Computed values

formula	symmetry	system	method	result
InIr2O6	P21/m, monoclinic	-	DFT (r2SCAN)	n(In 5s) per atom summed over filled states 0.5; band center ε_5s − E_VBM of occupied In states -6.59 eV; n(In 5p) per atom summed over filled states 0.6; band center ε_5p − E_VBM of occupied In states -5.46 eV; n(Ir 5d) per atom summed over filled states 6.5; band center ε_5d − E_VBM of occupied Ir states -4.24 eV
CuMg6ZnO8	P4/mmm, tetragonal	-	DFT (r2SCAN)	Cu magnetic moment 0.65 μ_B
Na5Au3	I4/mcm, tetragonal	-	DFT (r2SCAN)	average volume per atom 23.1 Å^3/atom
NiAg2Zn3	Cmmm	-	DFT (r2SCAN)	volume-normalised absorption cross-section of a small spherical particle in water over 400–700 nm 23 μm²/μm³; volume-normalised absorption cross-section of a small spherical particle in water over 700–1350 nm 3.0 μm²/μm³
CeSeBr	P21/c, monoclinic	-	r²SCAN+rVV10	principal component of the electric field gradient at the selenium site 1.41 ×10²¹ V/m²; (V_xx − V_yy)/V_zz at the Se site 0.66; principal component of the electric field gradient at the bromine site -9.84 ×10²¹ V/m²; (V_xx − V_yy)/V_zz at the Br site 0.85; magnitude of C_Q(Br) 73.5 MHz; highest Br NQR frequency 40.9 MHz
(H3O)Cl·H2O	P21/c, monoclinic	-	r²SCAN+rVV10	C44 10.2 GPa; C55 9.8 GPa; C66 10.3 GPa; C15 0.0 GPa; C25 0.7 GPa; C35 -3.4 GPa
Rb2Pb3Cl8	C2/m, monoclinic	-	r²SCAN+rVV10	m_e* (DOS) 0.74 mₑ; CB effective density of states at 300 K 1.6e+19 cm⁻³; energy offset of the second conduction band from the first 0.83 eV; hole effective mass m_p* 6.9 mₑ; effective hole mass for density of states calculations 8.5 mₑ; effective DOS N_v (T = 300 K) 6.2e+20 cm⁻³
NaGaCr4S8	F-43m, cubic	-	DFT (r2SCAN)	net spin moment 0.00 μ_B/atom
ordered Ba0.5Sr0.5Sb2	Pm, monoclinic	-	r²SCAN+rVV10	reflectivity for light of wavelength 450 nm 49 %; reflectivity for light of wavelength 550 nm 44 %; reflectivity for light of wavelength 633 nm 43 %; reflectivity for light of wavelength 650 nm 43 %
BaPtAuIn	R3m	-	DFT (r2SCAN)	n(In 5s) per atom summed over filled states 1.4; centre of gravity of the occupied In 5s states with respect to the Fermi energy -6.07 eV; n(In 5p) per atom summed over filled states 2.4; centre of gravity of the occupied In 5p states with respect to the Fermi energy -3.19 eV
spinel LiCr2O4	-	-	r²SCAN+U	calculated band-gap energy 0.00 eV
C18H16O3	P-1	-	hybrid DFT (HSE06)	calculated band-gap energy 4.20 eV
Sr2GaBiSb	Pmmn, orthorhombic	-	r²SCAN+rVV10	unscreened plasma energy of the conduction electrons 3.47 eV; minimum Drude plasma frequency over polarization directions 0.90 eV; energy of the lowest plasmon mode 11.32 eV; solar-weighted absorptance of an optically thick sample 58 %; visible transmittance T_vis at a film thickness of 10 nm 38 %; spectral extent of optical hyperbolicity 0.90 eV
BaSc2S4	Pnma, orthorhombic	-	DFT (r2SCAN)	C11 123 GPa; C12 37.0 GPa; C13 48.1 GPa; C22 131 GPa; C23 52.0 GPa; C33 124 GPa
La2AuSn8	P4/mmm, tetragonal	119Sn Mössbauer spectroscopy	DFT (r2SCAN)	mean isomer shift δ with respect to CaSnO3 or SnO2 2.59 mm/s
VMo2	Cmcm, orthorhombic	-	DFT (r2SCAN)	n(V 3d) per atom summed over filled states 3.8; centre of gravity of the occupied V 3d states with respect to the Fermi energy -1.76 eV; n(Mo 4d) per atom summed over filled states 5.3; centre of gravity of the occupied Mo 4d states with respect to the Fermi energy -2.50 eV
Tl3AsPo3	R3m, rhombohedral	-	r²SCAN+rVV10	average volume per atom 34.9 Å^3/atom
La2IrSn8	P4/mmm, tetragonal	-	DFT (r2SCAN)	E_form -0.45 eV per atom
C14H10BrN3	Cc, monoclinic	-	r²SCAN+rVV10	n(Br 4p) per atom summed over filled states 5.0; band center ε_4p − E_VBM of occupied Br states -3.39 eV
RbCu2SnF8	P-1, triclinic	119Sn Mössbauer spectroscopy	DFT (r2SCAN)	isomer shift (IS) at the Sn site relative to CaSnO3 or SnO2 -0.19 mm/s; nuclear quadrupole splitting of Sn 0.25 mm/s; principal component of the electric field gradient at the tin site -2.79 ×10²¹ V/m²; (V_xx − V_yy)/V_zz at the Sn site 0.64
NiAs-type TiSe	P63/mmc	-	DFT (r2SCAN)	shear modulus G 69.6 GPa; Young modulus 162 GPa; transverse contraction ratio 0.16; mass per unit volume 5.83 g/cc; K 74.8 GPa; universal anisotropic index 0.88
La4AgAl3	P4/mmm, tetragonal	-	DFT (r2SCAN)	ω_p 2.88 eV; rms Fermi velocity ⟨v_F²⟩^(1/2) 3.97 ×10⁵ m/s; bulk resistivity × electron mean free path 28.6 ×10⁻¹⁶ Ω m²; smallest intraband plasma frequency 2.74 eV; largest principal value of ω_p 2.95 eV; resistivity–mean free path product along the best axis 26.4 ×10⁻¹⁶ Ω m²
Bi2CmO4At	P4/mmm	-	DFT (r2SCAN)	magnitude of C_Q(O) 4.37 MHz; highest O NQR frequency 1.20 MHz; principal component of the electric field gradient at the astatine site 26.8 ×10²¹ V/m²; (V_xx − V_yy)/V_zz at the At site 0.00
ordered Mg0.5Cd0.5S	R3m, rhombohedral	-	DFT (r2SCAN)	principal component of the electric field gradient at the magnesium site 0.057 ×10²¹ V/m²; (V_xx − V_yy)/V_zz at the Mg site 0.00; magnitude of C_Q(Mg) 0.276 MHz; highest Mg NQR frequency 0.083 MHz; principal component of the electric field gradient at the cadmium site -0.38 ×10²¹ V/m²; (V_xx − V_yy)/V_zz at the Cd site 0.00
Ti2AuGa3	Imm2, orthorhombic	-	DFT (r2SCAN)	NN Ga–Ga separation 2.48 Å; Au–Ga nearest-neighbor distance 2.50 Å; Ti–Ga nearest-neighbor distance 2.86 Å
BaMnAgP	P4/nmm, tetragonal	-	DFT (r2SCAN)	mean Bader basin volume V_Bader of Ba 27.8 Å³; mean Bader basin volume V_Bader of Mn 12.7 Å³; mean Bader basin volume V_Bader of Ag 27.9 Å³; mean Bader basin volume V_Bader of P 27.2 Å³
ZnSnO2	C2/m, monoclinic	-	DFT (r2SCAN)	C11 50.0 GPa; C12 47.9 GPa; C13 25.3 GPa; C22 130 GPa; C23 50.1 GPa; C33 91.7 GPa
C9H11Br2NO5	P-1, triclinic	-	r²SCAN+rVV10	calculated lowest direct bandgap 3.11 eV
CaPd3B	Cmcm, orthorhombic	-	DFT (r2SCAN)	average interband contribution to Im(ε) in the 800–2500 nm range 24
Sr3GaAl3	C2/m, monoclinic	-	DFT (r2SCAN)	average Bader charge of Sr 1.28 e; average Bader charge of Ga -1.85 e; average Bader charge of Al -0.66 e
Ru2AlGe	Pmma, orthorhombic	-	DFT (r2SCAN)	CIE L* 66; CIE 1976 a* coordinate -4; b* -10; chroma C* 11
BiSc4N3	P63/mmc, hexagonal	-	DFT (r2SCAN)	wavelength of the dip in R(λ) 420 nm; reflectance at the dip minimum 20 %